First-principles data

## hexagonal TbIrIn (P-62m)
r2SCAN meta-GGA results
energy of formation: -0.82 eV per atom

## orthorhombic MgFeGa4 (Pmma)
r2SCAN meta-GGA results
energy of formation: -0.07 eV per atom

## orthorhombic SrMgPtGa2 (Imm2)
r2SCAN meta-GGA results
energy of formation: -0.69 eV per atom

## orthorhombic TlNbV2O8 (Pnma)
r2SCAN meta-GGA results
energy of formation: -2.48 eV per atom